DFT results

According to GGA-PBEsol, rhombohedral Mn-Fe-Ni compound MnFeNi2(11-20) (R3m, #160) (d_slab = 7.3 Å) (remark: doubtful) has a total magnetic moment per atom of 0.63 Bohr magnetons per atom.
According to GGA-PBEsol, hexagonal zirconium vanadium carbide Zr2VC(11-20) (P6_3/mmc, #194) (d_slab = 6.4 Å) has a total magnetic moment per atom of 0.00 Bohr magnetons per atom.
At the r²SCAN level, the (100) surface of Sr2CoPtO6 (I4/m) (10.5 Å film) shows a total magnetic moment per atom of 0.41 Bohr magnetons per atom.
At the GGA-PBEsol level, tetragonal Hf-Mn-Fe compound Hf3Mn2Fe(101) (P4/mmm, #123) (d_slab = 11.8 Å) shows a total magnetic moment per atom of 0.39 Bohr magnetons per atom.